Calculated properties

Zr3Al2 (#136), r2SCAN structure
functional: LAK + Boltzmann transport with a constant mean free path
remark: the same calculation in r2SCAN missed its lab check; so anisotropic that a polycrystal's value can lie far from the mean
apparent carrier concentration from the magnitude of the mean Hall coefficient at 295 K: 2.58 ×10²² cm⁻³
Hall mobility at 295 K normalized to a 1 nm mean free path: 1.43 cm²/Vs

InMe3 adsorbed on fluorinated anatase TiO2(101), with 5.2 terminal F and 5.2 bridging F per nm², coverage 0.86 per nm², reacted: split into InCH3 (on F and O) and C2H6 (unbound), 2 In-C bonds opened and 1 C-C bond formed
functional: RPBE-D3//r²SCAN+rVV10
remark: not checked against measurements; electrons probably enter the slab's conduction band, so it's sensitive to the cell and method; other products may be lower
adsorption energy of the reacted state relative to the gas-phase molecule (negative if exothermic): -2.29 eV

Cl substituting for Si at the coincidence interface of Si-terminated CoSi2(111) with two sheets of graphene, most stable site, one solute atom per 1.10 nm², matched at 3:7 surface cells, rotated by 10.9°, graphene strained by 0.1% and 0.1%
functional: r²SCAN+rVV10
remark: an idealized interface, with no sites tried inside the graphene
nearest Co neighbor distance of the Cl solute: 2.36 Å
nearest Si neighbor distance of the Cl solute: 3.05 Å
nearest C neighbor distance of the Cl solute: 3.20 Å
QTAIM charge of the Cl solute: -0.52 e
chlorine solute atomic volume from Voronoi analysis: 20.5 Å³

ligand-exchange pathway from ReF6 + Al(CH3)3 to Re(CH3)F5 + Al(CH3)2F in the gas phase
functional: ωB97X-D3(BJ)
entropy of reaction at 298 K and 1 bar: 21.2 J/(mol K)
ΔZPE of reaction: 6.8 kJ/mol

amorphous InGaZnO4 with a low mass density of 5.24 g cm⁻³, O atom (neighbours Ga at 1.84 Å (which has 4 O), Ga at 1.84 Å (4 O), Zn at 2.02 Å (4 O)), defect-free, quenched sample 7
functional: r2SCAN
remark: not checked against measurements; a learned potential made the glass
initial-state oxygen 1s core-electron binding energy minus its mean value in the film without defects: 0.42 eV

wurtzite AlN with Zn on 8.33% of the cation sites and Zr on 8.33% of the cation sites, (0001) film at 0% biaxial strain, one quasi-random Al40Zn4Zr4N48 cell
functional: r2SCAN
remark: the same calculation in r2SCAN+rVV10 missed its lab check
ε_∞,⊥: 4.68
ε∞ (E ∥ c): 4.95

MoF6 on TiN(111) covered by a full layer of O at the positions the next N atoms would take, coverage 1.08 per nm², intact
functional: r²SCAN+rVV10
remark: an idealized termination; a bond of the surface opens
total Bader charge summed over the adsorbate atoms, net of nuclear charge: -1.03 e
ΔΦ: 0.38 eV

NH3 adlayer on the Si-terminated TiSi(210) surface (b < c < a), 0.97 nm² cell
functional: optB88-vdW//rev-vdW-DF2
remark: not checked against measurements
average adsorption energy per adsorbate at a coverage of 7.2 nm⁻² (negative if bound): -0.63 eV
average adsorption energy per adsorbate at a coverage of 8.2 nm⁻² (negative if bound): -0.54 eV

Rh thermal ALD on Rh(111) with RhF6 as the precursor and Si2H6 as the co-reactant, doses: 10 Pa for 2 s then 100 Pa for 10 s, with 5 s purges
functional: a mean-field microkinetic model on optB88-vdW//rev-vdW-DF2 (worse than guessing on published processes)
remark: this model missed its lab check; some by-products' volatility is assumed; saturation is unsure, as dense layers rebuild the surface; near this end, the outcome rests on a by-product's vapour pressure, which is very unsure
minimum ALD-window substrate temperature (50–400 °C scanned): 125 °C

aqueous oxidation of the Si-H bond of Si(SiH3)(NH2)(OH)-H (a cluster model of silicon with nitrogen) by HO2⁻, 3 further explicit waters, etchant at 1 mol/L, multistep oxidation
functional: LC-ωPBE-D3(BJ)/SMD//B3LYP-D4
remark: this method missed its lab check; probably overstates the barrier, as another protonated group would leave first
free energy of activation ΔG_act (25 °C, max. rise from reactants or any prior minimum, even off-path): 77.2 kJ/mol
log10 of the Eyring rate constant per bond (s⁻¹) at 25 °C and 1 M etchant: -0.7

c-elemental silicon, B–S defect pair (B_Si–S_Si), charge 0, spin 1/2, about C3v symmetry, nucleus: Si with 4 Si at 2.35 to 2.36 Å, 3.41 Å from the atom with the most spin, mean of 3 alike
functional: PBEsol on HSE06 geometries
remark: probably depends on the cell's size; the isotropic part lacks core polarization
isotropic hyperfine interaction with the ²⁹Si nucleus: -23.0 MHz
b(²⁹Si) (A∥ = a + 2b): -1.36 MHz

the gas-phase abstraction Ir(MeCp)(chd) + NH2 → Ir(cyclo[C(CH2)CHCHCHCH])(chd) + NH3, chd: 1,3-cyclohexadiene
functional: PW6B95-D3(BJ)//ωB97X-D3(BJ)
remark: the same calculation in ωB97M-V missed its lab check on activation energies
298 K activation enthalpy for the doublet channel measured from the separated-reactant asymptote: 14.8 kJ/mol

gas-phase dissociative ionization e⁻ + GeF(dmamp) → GeF⁺ + dmamp + 2 e⁻, dmamp: 1-dimethylamino-2-methyl-2-propoxo
functional: ωB97M-V//ωB97X-D3(BJ)
remark: not checked against measurements
thermochemical threshold at 0 K: 12.16 eV

CH2CCHC(CH2)O* on Mo(110)
functional: rev-vdW-DF2
remark: this method missed its lab check
formation energy referenced to gas-phase CH4, H2O and H2: 2.97 eV

bare W(110) surface, C atom (bonded to 2 H and 2 C; one of 2 alike) of intact adsorbed BuOH, coverage 0.88 per nm²
functional: PBEsol ΔSCF on r²SCAN+rVV10 geometries
remark: its lab check passed, but had no case like this
binding energy E_b of the carbon 1s level with respect to the Fermi energy after calibration to one experimental line: 285.02 eV

aluminium nitride (AlN) (#186), ordered substitutional alloy with Sc occupying 1/6 of the Al sites, wurtzite structure, neutral Al5ScN6 cell of symmetry P31m, in shear on (10-10) along [-12-10], other stresses relaxed
functional: PBEsol
true shear stress τ at γ = 21%: 12.3 GPa
true shear stress τ at γ = 22.8%: 12.1 GPa
true shear stress τ at γ = 24.5%: 11.7 GPa